Simulation summary

r2SCAN+rVV10 predicts that the reaction O-AlMe(OiPr)* + O3 → O-Al(OiPr)(CH2-OOOH)* (oxidant's insertion; following O-H* + AlMe2(OiPr) → O-AlMe(OiPr)* + CH4; the grafted Al is bonded to one O and one OH of the surface) on α-cristobalite SiO2(101) with 4.9 single Si-OH groups per nm² (1.63 nm² supercell) (remark: not checked against measurements; one determinant describes ozone poorly) has a barrier height referenced to the adsorbed state of 0.42 eV, a transition-state energy relative to the separated reactants of -0.01 eV, a reverse activation barrier Ea(rev) of 1.83 eV and an effective energy barrier (largest climb from any state to any later state on the path) of 0.42 eV.
ωB97M-V//r2SCAN+rVV10 with a CCSD(T) cluster correction predicts that the etch step (*Si)2(*SiH)SiF + HCl(g) → (*Si)(*SiH)SiClF + *SiH (HCl breaking the Si-Si back bond) on Si(100)-(2×1) slab fully H-capped at the dimers, one H per dimer atom (1.18 nm² supercell) (remark: r2SCAN+rVV10 missed its lab check on barriers) has an E(TS) − E(adsorbed state) of 1.61 eV, a transition-state energy relative to the separated reactants of 1.33 eV, a barrier height for the reverse reaction of 1.72 eV and an overall activation barrier (maximum energy increase from any state to a subsequent one) of 1.61 eV.
PBE0-D3(BJ) on r2SCAN+rVV10 geometries gives the reaction Hf-N + H2O → Hf-OH + H-N of one molecule with one Hf-N bond in Hf2Si2O5N2 with an amorphous structure (for the bond with the lowest-energy transition state found) (remark: barely checked against measurements; a learned potential made the glass; probably about 0.2 eV too low, to judge by coupled cluster on molecules; the search is unsure in glasses with a metal; the attacked bond doesn't fully break; includes the molecule's move from another atom, where it may react more easily) an activation energy Ea from the lowest-energy pre-reaction state at the bond of 0.19 eV.
rev-vdW-DF2//r2SCAN+rVV10 gives the reaction GeH4(g) → GeH3* + H* (dissociative adsorption) at two neighbouring rebonded atoms at a step's foot (bare Ge and bare Ge) on stepped Si(001)-(2×1) with rebonded SB steps, H-terminated except at the reaction site (4.73 nm² supercell) (remark: r2SCAN+rVV10 missed its lab check on barriers) a barrier height referenced to the adsorbed state of 0.14 eV, a transition-state energy relative to the separated reactants of -0.31 eV and a reverse activation barrier Ea(rev) of 1.66 eV.
r2SCAN+rVV10 gives the reaction Ga(CH3)2* → GaCH3* + CH3* (decomposition of an adsorbed fragment; the group's CH3 moves to a surface Ga atom that is bonded to its site, and its Ga atom bonds to a surface As atom that is two bonds from its site) at two bonded surface atoms (Ga-CH3 and As-Ga(CH3)2) on otherwise uncovered (110) surface of GaAs (1.35 nm² supercell) (remark: this method missed its lab check on barriers; a lower path may exist) a ΔE‡ of 0.66 eV and a reverse activation barrier Ea(rev) of 0.40 eV.
ωB97M-V//r2SCAN+rVV10 predicts that the reaction SiH2(g) + H* → SiH3* (insertion in a surface bond) at a surface C atom at a step's edge on hydrogen-terminated 4H-SiC (0001) with bilayer-height steps (2.62 nm² supercell) (remark: not checked against measurements; a barrierless path may exist) has a barrier height referenced to the adsorbed state of 0.97 eV, a reverse activation barrier Ea(rev) of 2.96 eV and an effective energy barrier (largest climb from any state to any later state on the path) of 0.97 eV.
ωB97M-V//r2SCAN+rVV10 predicts that the reaction pyrrole → NC4H4* + H* (by N-H scission) on amorphous HfO2 with 6.7 OH per nm² (1.19 nm² cell) (remark: r2SCAN+rVV10 missed its lab check on barriers; a higher saddle may lie on the way; an approximate top, which may be no true saddle; one patch of a glass that a learned potential made) has a surface reaction barrier starting from the adsorbed state of 0.66 eV and a transition-state energy relative to the separated reactants of -0.30 eV.
ωB97M-V//r2SCAN+rVV10 predicts that the reaction N-Ta(NMe2)4* + NH3 → N-Ta(NH2)(NMe2)3* + HNMe2 (co-reactant's ligand exchange; following N-H* + Ta(NMe2)5 → N-Ta(NMe2)4* + HNMe2; the grafted Ta is bonded to one NH of the surface) on (0001) surface of β-Si3N4 covered by 6.0 NH2 and 6.0 NH per nm² (1.50 nm² supercell) (remark: r2SCAN+rVV10 missed its lab check on barriers) has a barrier height referenced to the adsorbed state of 0.90 eV, a transition-state energy relative to the separated reactants of 0.57 eV, an energy barrier of the reverse surface reaction, from adsorbed products of 0.93 eV and an energetic span of the reaction path, desorption included (largest rise from any state to a later one) of 0.90 eV.